Task: estimate the r²SCAN result for La3Re2O10 in No. 12 (remark: the magnetic order is undecided).
Answer: largest atomic magnetic moment 0.16 μB, saturation magnetisation μ_0M_s 0.00 T and energy by which FM order is favored over the best competing order -5 meV per magnetic atom

Task: estimate the r²SCAN result for Fe3Pt in No. 187.
Answer: largest atomic magnetic moment 3.06 μB, saturation magnetisation μ_0M_s 0.00 T, spin polarization ratio at the Fermi energy (absolute value) 0.00 % and energy by which FM order is favored over the best competing order -4.3 meV per magnetic atom
Experimentally, Fe3Pt (Cu3Au (L1_2) type, ordered, Pm-3m) has a saturation moment per atom of 2.2 μB (extrapolated to 0 K, magnetization). Experimentally, Fe3Pt (Cu3Au type, Pm-3m) has an ordered moment of 2.7 μB (for Fe, 4.2 K, atomically ordered).

Q: What does r²SCAN+U give for Cu2CoSiO5 in No. 12?
A: The largest atomic magnetic moment is 2.60 μB, the saturation magnetisation μ_0M_s is 0.00 T and the energy by which FM order is favored over the best competing order is -10 meV per magnetic atom.

Q: What does r²SCAN give for Rb2LiMnH6 in No. 164 (remark: the magnetic order is undecided)?
A: The largest atomic magnetic moment is 1.58 μB, the saturation magnetisation μ_0M_s is 0.16 T and the energy by which FM order is favored over the best competing order is 0.0 meV per magnetic atom.

Q: What does r²SCAN+U+rVV10 give for Cu5FeO8 in No. 216?
A: The largest atomic magnetic moment is 3.71 μB, the saturation magnetisation μ_0M_s is 0.25 T and the energy by which FM order is favored over the best competing order is -89 meV per magnetic atom.

Q: What does r²SCAN give for PrCrB4 in Pbam (remark: 4f moments left out)?
A: The largest atomic magnetic moment is 1.88 μB, the saturation magnetisation μ_0M_s is 0.00 T, the spin polarization ratio at the Fermi energy (absolute value) is 0.00 % and the energy by which FM order is favored over the best competing order is -270 meV per magnetic atom.

Q: What does r²SCAN give for Cr3Pt in No. 223?
A: The largest atomic magnetic moment is 2.64 μB, the saturation magnetisation μ_0M_s is 0.00 T, the spin polarization ratio at the Fermi energy (absolute value) is 0.00 % and the energy by which FM order is favored over the best competing order is -394 meV per magnetic atom.

Q: What does r²SCAN give for SrRuO4 in No. 88?
A: The largest atomic magnetic moment is 0.80 μB, the saturation magnetisation μ_0M_s is 0.00 T and the energy by which FM order is favored over the best competing order is -9 meV per magnetic atom.

Q: What does HSE give for CaMn2SnO6 in No. 146?
A: The largest atomic magnetic moment is 4.13 μB, the saturation magnetisation μ_0M_s is 0.00 T and the energy by which FM order is favored over the best competing order is -3 meV per magnetic atom.

Q: What does r²SCAN give for Fe3Co in No. 187?
A: The largest atomic magnetic moment is 2.84 μB, the saturation magnetisation μ_0M_s is 2.49 T, the spin polarization ratio at the Fermi energy (absolute value) is 73 % and the energy by which FM order is favored over the best competing order is 45.3 meV per magnetic atom.
Experiment gives Fe3Co (phase not stated) a saturation magnetisation of 2.504 T (298 K).

Q: What does r²SCAN give for BaUS3 in No. 62?
A: The largest atomic magnetic moment is 1.90 μB, the saturation magnetisation μ_0M_s is 0.16 T and the energy by which FM order is favored over the best competing order is 11 meV per magnetic atom.

Q: What does r²SCAN give for K2LiMnH6 in No. 164 (remark: the magnetic order is undecided)?
A: The largest atomic magnetic moment is 1.56 μB, the saturation magnetisation μ_0M_s is 0.17 T and the energy by which FM order is favored over the best competing order is 0.0 meV per magnetic atom.

Q: What does r²SCAN give for Eu2MgH6 in No. 164?
A: The largest atomic magnetic moment is 6.70 μB, the saturation magnetisation μ_0M_s is 1.60 T and the energy by which FM order is favored over the best competing order is 17 meV per magnetic atom.

Q: What does r²SCAN give for L12-ordered Mn3Ir?
A: The largest atomic magnetic moment is 3.74 μB, the saturation magnetisation μ_0M_s is 0.78 T, the spin polarization ratio at the Fermi energy (absolute value) is 37 % and the energy by which FM order is favored over the best competing order is -399 meV per magnetic atom.
Experimentally, Mn3Ir (Pm-3m) has an ordered moment of 2.6 μB (L12 (AuCu3 type), for Mn).

Q: What does r²SCAN+rVV10 give for Cd4MnTe5 in No. 82?
A: The largest atomic magnetic moment is 4.37 μB, the saturation magnetisation μ_0M_s is 0.00 T and the energy by which FM order is favored over the best competing order is -5 meV per magnetic atom.

Task: estimate the r²SCAN result for MgRh2Sb in No. 225.
Answer: largest atomic magnetic moment 0.39 μB, saturation magnetisation μ_0M_s 0.15 T, spin polarization ratio at the Fermi energy (absolute value) 2 % and energy by which FM order is favored over the best competing order 12 meV per magnetic atom